a-InGaZnO (In:Ga:Zn = 1:3:2), free of defects
functional: HSE06 on r2SCAN geometries
remark: such values missed their lab check, which had only other elements; a learned potential made the glass
ensemble average of the mean ¹¹⁵In C_Q magnitude over 8 quenched structures: 220 MHz
minimum over 8 quenched structures of the average absolute quadrupolar coupling C_Q for ¹¹⁵In: 186 MHz
average magnitude of the ¹¹⁵In quadrupole coupling constant C_Q, highest of 8 melt-quenched structures: 265 MHz
sample-to-sample 1σ of the mean ¹¹⁵In quadrupolar coupling strength C_Q, 8 quenched samples: 23 MHz

GaSb in F-43m, recoiling Sb atom, bonded to 4 Ga, 144-atom cell at 0 K, kicked about 3° off [100], 52° from pointing at a bonded neighbour, on a line that passes 2.0 Å from the Ga atom 4.7 Å ahead, one trajectory after a recoil of 13.1 eV
functional: r2SCAN molecular dynamics
ΔE_pot at 864.98 fs (relative to the pristine crystal): 7.26 eV
ΔE_pot at 1292.48 fs (relative to the pristine crystal): 6.42 eV
ΔE_pot at 1937.48 fs (relative to the pristine crystal): 4.99 eV

indium gallium oxide (amorphous, 2 In per 1 Ga), In atom (bonded to 6 O at 2.06 to 2.47 Å), non-defective cell, melt-quench realization 3
functional: HSE06 on r2SCAN geometries
remark: such values missed their lab check, which had only other elements; a learned potential made the glass; the sign means little, as η is near 1
¹¹⁵In quadrupole coupling C_Q (eQV_zz/h): 271 MHz

Ta(110) surface carrying 4.3 adsorbed oxygen atoms per nm², with no termination before adsorption, 0.92 nm² surface cell
functional: r2SCAN+rVV10
q_Ta from Bader analysis before modification, averaged over surface Ta that will bond to 1 added O: -0.12 e
post-modification mean Bader charge of surface Ta bound to 1 added O: 0.22 e
initial mean bond distance to back-bonded Ta neighbours, intact bonds, for surface Ta that takes up 1 added O: 2.825 Å
mean d(Ta–Ta) of intact back bonds, post-modification, surface Ta with 1 added O: 2.829 Å

silicon at the coincidence interface joining Ru(0001) to a graphene bilayer, substituting for Ru 1.2 Å from the interface plane, one solute atom per 0.82 nm², matched at 13:16 surface cells, rotated by 13.9°, graphene strained by -1% and -1%
functional: r2SCAN+rVV10
remark: not checked against measurements; an idealized interface, with no sites tried inside the graphene
solute segregation energy, referenced to a substitutional site in bulk Ru (negative values favour segregation): -0.99 eV

additional rhodium atom in the amorphous Ga₂O₃ matrix, charge q = +1, EF − E_VBM = Eg/2, mean of the per-cell minimum-energy sites
functional: DFT (r2SCAN)
remark: not checked against measurements; a learned potential made the glass
solution energy with respect to elemental bulk Rh: 0.73 eV
dissolution energy with respect to a free Rh atom: -4.67 eV

a-Si:H supercell of composition H₁₂Si₁₀₈ (hydrogen atomic fraction 10%), reaction Si-H + NH3 → Si-NH2 + H2 of one molecule with one Si-H bond, at a 1.5 Å bond chosen as representative, where the Si under attack has one H neighbor at 1.50 Å and three Si at 2.35, 2.36 and 2.36 Å, and the leaving H is bound to 1 Si
functional: PBE0-D3(BJ) on r2SCAN+rVV10 geometries
remark: not checked against measurements; a learned potential made the glass; some cells of the glass have a lower form
energy of the pre-reaction complex relative to the gas-phase molecule and the bare glass: 0.99 eV

α-quartz SiO₂, complex of C substituting for O and As substituting for Si (C(O)–As(Si)), N↑ − N↓ equivalent to 1 μB at q = +2 and 0 μB at q = +1
functional: DFT (r2SCAN)
remark: it has rearranged away from the named sites; the same atoms are lower as another defect; such barriers missed their lab check, and real ones can be far lower
classical hole capture barrier at charge +1 from the configuration coordinate diagram: 0.16 eV
Marcus barrier height for hole trapping at the defect with charge +1: 0.17 eV

reaction 5 Ti(N(CH3)2)2Cl2(g) + 19 SiH2Cl2(g) → Ti5Si3(s) + 16 SiHCl3(g) + 10 CH3NCH2(g) + 16 H2(g)
functional: CCSD(T) with measured sublimation enthalpies and rev-vdW-DF2's formation energy of the solid
enthalpy change of the reaction at 298 K: 12.64 eV

zinc-blende GaP in F-43m, Mg on Ga's site next to Si on Ga's site, charge 0, Cs symmetry, local vibrational mode: the highest of 4 found about its light atoms, mainly a stretch of P-Si
functional: PBEsol at r2SCAN's lattice
harmonic vibrational frequency (64-site supercell, single k-point): 470 cm^-1

a-InGaZnO (In:Ga:Zn = 5:1:6), O atom (neighbours In at 2.03 Å (which has 5 O), In at 2.05 Å (5 O), In at 2.24 Å (6 O)), quenched, defect-free, sample ID 6, 1 eV broadening applied, energy calibrant: measured ZnO peak
functional: r2SCAN with half a core hole
remark: such values missed their lab check; a learned potential made the glass
onset energy of the oxygen K-edge NEXAFS spectrum at the 0.25 Mb level: 531.00 eV
absorption-weighted mean photon energy ⟨E⟩ at the O K edge from 528 to 548 eV: 538.09 eV
O K-edge XANES peak energy (peak 1 of 4): 532.9 eV
O K-edge absorption peak energy (2nd of 4 peaks): 536.2 eV
energy position of peak 3 of 4 in the O K-edge absorption spectrum: 538.2 eV
O K-edge XAS peak position (4th of 4 peaks): 542.8 eV

SiH2Cl2 adsorbed on Si-terminated IrSi(011) (axes b < a < c) precovered with 8.9 Cl per nm², 1.57 nm² cell
functional: optB88-vdW//rev-vdW-DF2
remark: the same calculation in rev-vdW-DF2 missed its lab check on clean surfaces
adsorption energy E_ads (negative = bound): -0.43 eV

bimolecular gas-phase exchange TiH₃I + AlH₃ → TiH₄ + AlH₂I
functional: collision-limit rate theory on ωB97M-V//ωB97X-D3(BJ)
remark: not checked against measurements; no saddle was found, and the real rate may be far lower; the pair may be trapped as a complex
log10 of the upper-bound bimolecular rate constant in cm³/(molecule·s) at 100 °C (high-pressure limit): -15.1
log10 of the upper-bound bimolecular rate constant in cm³/(molecule·s) at 200 °C (high-pressure limit): -13.9
log10 of the upper-bound bimolecular rate constant in cm³/(molecule·s) at 300 °C (high-pressure limit): -13.1
log10 of the upper-bound bimolecular rate constant in cm³/(molecule·s) at 400 °C (high-pressure limit): -12.5

a-HfO₂/1L-WSe₂ heterostructure, O atom (bonded to 3 Hf at 2.02 to 2.11 Å; 2.7 Å from the defect's centre; 4.5 Å into the amorphous HfO2 from the other interface) at interstitial H (charge +1; 6.7 Å into the amorphous HfO2 from the interface) in a stack
functional: HSE06 ΔSCF on HSE06+D3(BJ) geometries
remark: atoms' shifts narrowly missed their lab check; one small model of the interface; includes a wider rearrangement of the stack
O 1s CLS vs. mean BE inside defect-free a-HfO₂: 0.03 eV

B on Ru's site in amorphous Ru72B28, mean over sites
functional: PBEsol on r2SCAN geometries
remark: not checked against measurements; a learned potential made the glass; sites were chosen for an easy hop of the host's atom
activation barrier for a jump into an adjacent vacant Ru site: 0.97 eV

monoclinic (P21/c) Hf0.5Zr0.5O2 with La on 3.12% of the cation sites and H on 1.56% of the anion sites, stress-free, one quasi-random Zr16Hf15LaO63H cell
functional: hybrid DFT (HSE06)
remark: not checked against measurements
calculated E_gap (counting any defect levels): 5.45 eV

single Mn atom adsorbed at the B step edge (triangular microfacet) of Al(111)
functional: r2SCAN+rVV10
remark: the adatom is metastable, as it's lower once it enters or rearranges the surface
energy change on moving from the terrace to the foot of the step: -0.946 eV

4H-SiC, complex of Mg substituting for Si and a C-on-Si antisite defect (Mg(Si)–C(Si)), hexagonal and quasi-cubic Si sites, net spin 2 μB at charge 0 and 1 μB at charge -1, metastable configuration at charge -1
functional: hybrid DFT (HSE06)
remark: the spin is unsure
configuration coordinate displacement ΔQ for the 0/-1 transition: 0.77 amu^½ Å
largest atomic displacement between the 0 and -1 charge states: 0.07 Å

a-InGaZnO (In:Ga:Zn = 1:3:6), O atom (bonded to 2 Ga and 1 Zn at 1.84 to 2.16 Å), non-defective cell, melt-quench realization 5
functional: DFT (r2SCAN)
remark: such values missed their lab check; a learned potential made the glass; the sign means little, as η is near 1
¹⁷O QCC (C_Q): 4.43 MHz
electric field gradient asymmetry parameter: 0.93

bare Rh(111), N atom (bonded to O and Co) of intact adsorbed Co(CO)3(NO), coverage 1.01 per nm²
functional: r2SCAN on r2SCAN+rVV10 geometries
remark: at best metastable, as a reacted form is lower
Q_Bader of N (ground state): 0.31 e
Bader charge on N in the core-hole state, including the charge of the hole: -0.29 e
adsorbate Bader electron gain in the core-hole state (overstates charge transfer): 1.01

hydroxylated α-Al2O3(0001), with 15.3 bridging OH per nm², band of the symmetric Al-O stretch of OH bonded to two Al and Hf (mixed with the symmetric Hf-O stretch of OH bonded to Hf; one mode per cell) at the reacting site before the step O-H* + O-Hf(OH)3* → (O)2Hf(OH)2* + H2O (earlier: HfCl4 binds at O-H and loses Cl as HCl, then H2O replaces the grafted group's Cl with OH, releasing HCl (three times)), 1.4 nm² cell
functional: DFT (PBEsol)
remark: not checked against measurements; less sure, as it couples to atoms that were held; rough, from few k-points
infrared intensity per cell, sum of the two in-plane polarizations: 92 km/mol

a Si dangling bond (backed by three Si) with added NH2 near the interface of Al2O3 on Si(001), 0.9 Å into the Si from interface 1, the upper (001) face of Si against Al2O3
functional: hybrid DFT (HSE06)
remark: one site in one model; shallow levels aren't counted; a lower structure may be missing; the passivant also bonds to other atoms; its depth differs with its charge
thermodynamically stable charge state across the entire band gap of Si: 0.00 e

Ti₃AlC–monoclinic HfO₂–Ti₃AlC junction with all three layers (001)-oriented, Cl on O's site (2.2 Å into the monoclinic HfO2(001) from the electrode's outer plane; nearest its centre are Cl at 0.0 Å, Ti at 2.4 Å and Hf at 2.4 Å) in a stack
functional: PBEsol on r2SCAN geometries
remark: atoms' shifts narrowly missed their lab check; one small model of the interface; the stack's own moments are left out
Hf 4f ΔBE due to the defect (initial state, single atom, r = 3.0 Å from the defect centre): -0.01 eV
O 1s ΔBE due to the defect (initial state, single atom, r = 3.0 Å from the defect centre): -0.01 eV
Al 2p ΔBE due to the defect (initial state, single atom, r = 3.2 Å from the defect centre): 0.03 eV
Al 2p ΔBE due to the defect (initial state, single atom, r = 3.3 Å from the defect centre): 0.02 eV
Hf 4f ΔBE due to the defect (initial state, single atom, r = 3.4 Å from the defect centre): 0.01 eV
O 1s ΔBE due to the defect (initial state, single atom, r = 3.5 Å from the defect centre): 0.07 eV

HBr adsorbed on bare Ru(10-10), coverage 1.09 per nm², intact
functional: rev-vdW-DF2
remark: the same calculation in r2SCAN+rVV10 missed its lab check; at best metastable, as a reacted form is lower in r2SCAN+rVV10
adsorption energy (negative if bound): -0.70 eV